First-principles data

Within DFT (r2SCAN), YScSb$_{2}$(11-20) [No. 164] (12.6 Å thick) is found to have an electron work function of 4.2 eV.
Within DFT-PBEsol, the (100) surface of Sr2Pd2Al [Fdd2] (7.7 Å film) is found to have an electron work function of 3.0 eV.
Ga$_{2}$Al$_{3}$As$_{2}$Sb$_{3}$(11-20) [No. 160] (6.3 Å thick) was studied in DFT-PBEsol, where its CBM depth below vacuum equals 4.9 eV.
Within DFT (r2SCAN), Ni$_{4}$CuSn(100) [No. 12] (11.5 Å thick) is found to have a DOS within ~0.2 eV of E$_{F}$ of 1.045 states/eV per atom.
A neutral Pd vacancy defect (Vac$_{Pd}$) in Pd$_{3}$Te$_{2}$ [No. 155] (35-atom simulation cell, Pd-rich chemical potentials) was studied in PET-MAD-S 1.6 (machine-learned potential), where its formation energy equals 1.0 eV.
Within HSEsol, a neutral N interstitial defect (N$_{i}$) in ScPd$_{5}$In$_{2}$ [No. 139] (calculated in a cell of 32 atoms) is found to have a DOS within ~0.4 eV of E$_{F}$ of 0.263 states/eV per atom.
Within DFT-PBEsol, Ca$_{4}$PdAg(110) [No. 124] (10.4 Å thick) is found to have an electron work function of 2.7 eV.
Ba$_{2}$Ca$_{3}$Ag$_{2}$(110) [No. 12] (12.6 Å thick) was studied in hybrid DFT (HSE06), where its DOS within ~0.2 eV of E$_{F}$ equals 0.798 states/eV per atom.
Within DFT-PBEsol, a Sc dopant on an Y site (Sc$_{Y}$) in Mg$_{6}$YTi [No. 123] (on 1 of 4 sublattice sites) is found to have a spin polarisation of the electronic states near the Fermi level of 2.15 % and a largest local magnetic moment (spin contribution) of 1.267 μB.
Within HISS, a Cd dopant on a Zn site (Cd$_{Zn}$) in MgZnSn [No. 36] (on 1 of 8 sublattice sites) is found to have a DOS within ~0.4 eV of E$_{F}$ of 0.181 states/eV per atom.
An In dopant on an Al site (In$_{Al}$) (4-fold site) in dicalcium aluminate [No. 69] (on 1 of 8 sublattice sites) was studied in r²SCAN+D3(BJ), where its substitutional energy equals 4.5 eV.
Within hybrid DFT (HSE06), Ga2B3N3As2 [Cm] is found to have a ΔH$_{f}$ of 0.0 eV atom⁻¹.
A Sb dopant on a Te site (Sb$_{Te}$) (site 1 of 3) in W$_{3}$MoS$_{5}$Te$_{3}$ [No. 156] (on 1 of 9 sublattice sites) was studied in r²SCAN+rVV10, where its a-axis lattice constant equals 3.279 angstrom, its c lattice constant equals 26.49 angstrom, its ⟨d$_{NN}$⟩ (dopant site, 3-fold coordination) equals 2.779 angstrom and its relative change in volume per atom equals -0.329 %.
L12 TaCo$_{3}$ [No. 221] was studied in WC, where its DOS within ~0.4 eV of E$_{F}$ equals 1.065 states/eV per atom.
Within DFT-PBEsol, Pb substituting for Sn in Pd9NiSn2 [P4/mmm] (1 in 4) (remark: doubtful) is found to have a substitutional energy of 1.1 eV.
An As dopant on a S site (As$_{S}$) in Be$_{2}$SSe [No. 122] (on 1 of 8 sublattice sites) was studied in DFT (r2SCAN), where its substitutional energy equals 3.2 eV.